unsupported (-111) nanosheet comprising 5 cationic layers of m-HfO2 (P21/c), peroxo groups on both surfaces from 4 additional O per 44 Å² on each by r2SCAN+rVV10 (remark: not checked against measurements) -> mean cation Bader charge in cation layer 1 (counted from the surface, mean of both faces) 2.62 e, mean cation Bader charge in cation layer 2 (counted from the surface, mean of both faces) 2.65 e, mean cation Bader charge in cation layer 3 (counted from the surface, mean of both faces) 2.66 e
unsupported w-GaN(10-10) film (P6_3mc, 2 cation layers), before adsorption by r2SCAN+rVV10 (remark: not checked against measurements; the film left that phase as it relaxed, and what it became depends on the search) -> mean cation Bader charge in cation layer 1 (counted from the surface, mean of both faces) 1.59 e
unsupported (011) nanosheet comprising 8 cationic layers of m-ZrO2 (P21/c), replacement of 3 O by 2 N at an areal density of 1 per 38 Å² on each face by r2SCAN+rVV10 (remark: not checked against measurements) -> mean cation Bader charge in cation layer 1 (counted from the surface, mean of both faces) 2.47 e, mean cation Bader charge in cation layer 2 (counted from the surface, mean of both faces) 2.56 e, mean cation Bader charge in cation layer 3 (counted from the surface, mean of both faces) 2.66 e, mean cation Bader charge in cation layer 4 (counted from the surface, mean of both faces) 2.67 e
a free-standing (010) film of 10 cation layers cut from β (C2/m) Ga2O3, indexed on a 12.2 × 3.0 × 5.8 Å cell, with 2 × (O replaced by 2 F) on each face per 69 Å² cell by r2SCAN+rVV10 (remark: not checked against measurements) -> mean cation Bader charge in cation layer 1 (counted from the face with the higher vacuum level) 1.95 e, mean cation Bader charge in cation layer 2 (counted from the face with the higher vacuum level) 1.96 e, mean cation Bader charge in cation layer 3 (counted from the face with the higher vacuum level) 1.95 e, mean cation Bader charge in cation layer 4 (counted from the face with the higher vacuum level) 1.96 e, mean cation Bader charge in cation layer 5 (counted from the face with the higher vacuum level) 1.96 e, mean cation Bader charge in cation layer 6 (counted from the face with the higher vacuum level) 1.96 e
a free-standing (101) film of 6 cation layers cut from rutile (P42/mnm) TiO2, bare by r2SCAN+rVV10 (remark: not checked against measurements) -> mean cation Bader charge in cation layer 1 (counted from the surface, mean of both faces) 2.29 e, mean cation Bader charge in cation layer 2 (counted from the surface, mean of both faces) 2.35 e, mean cation Bader charge in cation layer 3 (counted from the surface, mean of both faces) 2.36 e
free-standing Hf0.5Zr0.5O2 slab (parent phase: antipolar orthorhombic Pbca, orientation: (010), cation layers: 4), bare slab with cations ordered in alternating Hf and Zr planes, Miller indices for a 10.0 × 5.2 × 5.1 Å cell by r2SCAN+rVV10 (remark: not checked against measurements) -> mean cation Bader charge in cation layer 1 (counted from the surface, mean of both faces) 2.58 e, mean cation Bader charge in cation layer 2 (counted from the surface, mean of both faces) 2.67 e
a free-standing (10-10) film of 6 cation layers cut from wurtzite (P63mc) AlN, 2×1 cell, with 1 H2O taken up on each face per 31 Å² cell by r2SCAN+rVV10 (remark: not checked against measurements) -> mean cation Bader charge in cation layer 1 (counted from the surface, mean of both faces) 2.42 e, mean cation Bader charge in cation layer 2 (counted from the surface, mean of both faces) 2.41 e, mean cation Bader charge in cation layer 3 (counted from the surface, mean of both faces) 2.42 e
a free-standing (11-20) film of 10 cation layers cut from wurtzite (P63mc) ZnO, at +2% biaxial strain, bare by r2SCAN+rVV10 (remark: not checked against measurements) -> mean cation Bader charge in cation layer 1 (counted from the surface, mean of both faces) 1.22 e, mean cation Bader charge in cation layer 2 (counted from the surface, mean of both faces) 1.27 e, mean cation Bader charge in cation layer 3 (counted from the surface, mean of both faces) 1.26 e, mean cation Bader charge in cation layer 4 (counted from the surface, mean of both faces) 1.26 e, mean cation Bader charge in cation layer 5 (counted from the surface, mean of both faces) 1.26 e
freestanding (001)-oriented rutile SnO2 (P42/mnm) film 8 cation layers thick, before adsorption by r2SCAN+rVV10 (remark: not checked against measurements) -> mean cation Bader charge in cation layer 1 (counted from the surface, mean of both faces) 2.35 e, mean cation Bader charge in cation layer 2 (counted from the surface, mean of both faces) 2.58 e, mean cation Bader charge in cation layer 3 (counted from the surface, mean of both faces) 2.59 e, mean cation Bader charge in cation layer 4 (counted from the surface, mean of both faces) 2.60 e
12-cation-layer α-Al2O3(10-10) slab (corundum, R-3c) in vacuum, NH3 adsorbed on both surfaces at 2 per 62 Å² each, indexed to lattice parameters 4.8, 4.8 and 13.0 Å by r2SCAN+rVV10 (remark: not checked against measurements) -> mean cation Bader charge in cation layer 1 (counted from the surface, mean of both faces) 2.48 e, mean cation Bader charge in cation layer 2 (counted from the surface, mean of both faces) 2.51 e, mean cation Bader charge in cation layer 3 (counted from the surface, mean of both faces) 2.52 e, mean cation Bader charge in cation layer 4 (counted from the surface, mean of both faces) 2.52 e, mean cation Bader charge in cation layer 5 (counted from the surface, mean of both faces) 2.52 e, mean cation Bader charge in cation layer 6 (counted from the surface, mean of both faces) 2.52 e
a free-standing (001) film of 10 cation layers cut from α-PbO2-type (Pbcn) GeO2, indexed on a 4.3 × 5.3 × 4.8 Å cell, bare by r2SCAN+rVV10 (remark: not checked against measurements) -> mean cation Bader charge in cation layer 1 (counted from the surface, mean of both faces) 2.44 e, mean cation Bader charge in cation layer 2 (counted from the surface, mean of both faces) 2.58 e, mean cation Bader charge in cation layer 3 (counted from the surface, mean of both faces) 2.59 e, mean cation Bader charge in cation layer 4 (counted from the surface, mean of both faces) 2.59 e, mean cation Bader charge in cation layer 5 (counted from the surface, mean of both faces) 2.59 e
free-standing (0001) film of 4 cation layers cut from hexagonal (P-3m1) La2O3, hkl for a 3.9 × 3.9 × 6.1 Å cell, adsorbate-free, in-plane cell optimized, areas quoted as cleaved by r2SCAN+rVV10 (remark: not checked against measurements) -> mean cation Bader charge in cation layer 1 (counted from the surface, mean of both faces) 2.07 e, mean cation Bader charge in cation layer 2 (counted from the surface, mean of both faces) 2.07 e